Calculated properties

a free-standing (101) film of 10 cation layers cut from polar orthorhombic (Pca21) Hf0.5Zr0.5O2, polar axis c, Hf and Zr in alternate planes, bare; r2SCAN on r2SCAN+rVV10 geometries (remark: not checked against measurements; it may have no barrier to the lower form; only metastable); difference in vacuum energy level, positively poled face minus negatively poled face -2.77 eV
slab model of the orthorhombic Pca21 ZrO<sub>2</sub> (011) surface (free-standing, 12 cation layers), polar along c, both faces bare; r2SCAN on r2SCAN+rVV10 geometries (remark: not checked against measurements; it may have no barrier to the lower form; only metastable); difference in vacuum energy level, positively poled face minus negatively poled face -2.30 eV